Simulation summary

Compound & System & Theory & Remark & Largest forward energy span between any two states of the reaction profile, including desorption [eV] \\
\hline
α-cristobalite SiO2(101) surface with 4.9 single silanols/nm² & etch step (*O)3SiF + HF(g) + H2O(g) → (*O)2SiF2 + *OH + H2O(g) (HF breaking the Si-O back bond, with H2O as the proton's relay; biaxially strained by -2%), supercell cross-section 1.57 nm² & HSE06-D3(BJ)//r2SCAN+rVV10 with a CCSD(T) cluster correction & r2SCAN+rVV10 missed its lab check on barriers; a better way to the gas may need less & 1.53 \\